First-principles data

## L12 Mn3Ge (Pm-3m), +1% biaxial strain in the (001) plane
GGA-PBEsol results
lowest q = 0 optical phonon frequency ν_opt (minus sign if imaginary): 185.2 cm-1

## Cd1 Cu2 Ge1 S1 Se3 (No. 8), at 4 GPa
r²SCAN results
calculated band gap Eg: 0.48 eV

## Ba3GeN (Pm-3m)
optB88-vdW results
V/N: 33.0 Å³/atom

## intermetallic Mg₂AgZn₂Hg (No. 12), +2.25% biaxial strain in the (001) plane, other dimensions held
BEEF-vdW results
remark: doubtful
ΔE vs. the undeformed cell: 7.747 meV atom⁻¹